Simulation summary

## CuO$_{2}$Sn (space group No. 8), sheet, number of layers: 2
PBE+rVV10L results
electron work function: 4.4 eV

## AlZn (space group No. 166), (11$\bar{2}$0) facet, thickness t = 7.2 Å
PBE results
electron work function: 3.9 eV